DFT results

Q: What does r²SCAN give for Pd3AgBe2 intermetallic in P4/mmm?
A: The volume is 13 Å3/atom.

Q: What does r²SCAN give for ordered Hf0.5Zr0.5N in R-3m?
A: The volume is 12 Å3/atom.

Q: What does PBEsol give for hafnium aluminum carbide (Hf5Al2C3) in R-3m?
A: The volume is 16 Å3/atom.

Task: estimate the r2SCAN+U result for Y7Ni4SbF32 in Cm.
Answer: volume 13 Å3/atom